{"compound": "gaseous SiH(OH)", "system": "name: hydrido(hydroxo)silicon", "method": "PBE0-D3(BJ)//ωB97X-D3(BJ)", "remark": "not checked against measurements", "vertical ionisation energy (VIE) [eV]": 8.94, "adiabatic ionisation potential (AIP) [eV]": 8.58, "E(neutral) − E(anion) with both at the neutral equilibrium geometry [eV]": 0.33, "adiabatic electron affinity (AEA) [eV]": 0.46, "vertical detachment energy of the anion [eV]": 0.54}
{"compound": "gaseous Cl2", "system": "name: chlorine", "method": "B2GP-PLYP-D3(BJ)//ωB97X-D3(BJ)", "vertical ionisation energy (VIE) [eV]": 11.40, "adiabatic ionisation potential (AIP) [eV]": 11.32, "adiabatic electron affinity (AEA) [eV]": 2.54}
{"compound": "gaseous Rh(acac)(C2H4)2", "system": "name: (acetylacetonato)bis(ethylene)rhodium", "method": "ωB97M-V//ωB97X-D3(BJ)", "remark": "not checked against measurements", "vertical ionisation energy (VIE) [eV]": 7.37, "adiabatic ionisation potential (AIP) [eV]": 7.06, "adiabatic electron affinity (AEA) [eV]": 0.35}
{"compound": "gaseous Ir(OAc)3", "system": "name: tris(acetato)iridium", "method": "ωB97M-V//ωB97X-D3(BJ)", "remark": "not checked against measurements", "vertical ionisation energy (VIE) [eV]": 8.21, "adiabatic ionisation potential (AIP) [eV]": 8.01, "adiabatic electron affinity (AEA) [eV]": 1.35, "vertical detachment energy of the anion [eV]": 3.11}
{"compound": "gaseous Zr(iPr)Cl3", "system": "name: trichloro(isopropyl)zirconium", "method": "PBE0-D3(BJ)//ωB97X-D3(BJ)", "remark": "not checked against measurements", "vertical ionisation energy (VIE) [eV]": 9.12, "adiabatic ionisation potential (AIP) [eV]": 8.34, "E(neutral) − E(anion) with both at the neutral equilibrium geometry [eV]": 0.64, "adiabatic electron affinity (AEA) [eV]": 1.15, "vertical detachment energy of the anion [eV]": 1.73}
{"compound": "gaseous ReO2(NH2)", "system": "name: amidodioxorhenium", "method": "r2SCAN-D4//ωB97X-D3(BJ)", "remark": "not checked against measurements", "vertical ionisation energy (VIE) [eV]": 8.84, "adiabatic ionisation potential (AIP) [eV]": 8.74, "E(neutral) − E(anion) with both at the neutral equilibrium geometry [eV]": 0.70, "adiabatic electron affinity (AEA) [eV]": 1.45, "vertical detachment energy of the anion [eV]": 2.09}
{"compound": "gaseous NbCl5(NH3)", "system": "name: amminepentachloroniobium", "method": "r2SCAN-D4//ωB97X-D3(BJ)", "remark": "not checked against measurements", "vertical ionisation energy (VIE) [eV]": 9.90, "adiabatic ionisation potential (AIP) [eV]": 9.52, "E(neutral) − E(anion) with both at the neutral equilibrium geometry [eV]": 2.24, "adiabatic electron affinity (AEA) [eV]": 2.65, "vertical detachment energy of the anion [eV]": 2.78}
{"compound": "gaseous As(NMe2)2", "system": "name: bis(dimethylamido)arsenic", "method": "CCSD(T)//ωB97X-D3(BJ)", "remark": "not checked against measurements", "vertical ionisation energy (VIE) [eV]": 6.32, "adiabatic ionisation potential (AIP) [eV]": 5.77, "E(neutral) − E(anion) with both at the neutral equilibrium geometry [eV]": 0.39, "adiabatic electron affinity (AEA) [eV]": 0.91, "vertical detachment energy of the anion [eV]": 1.24}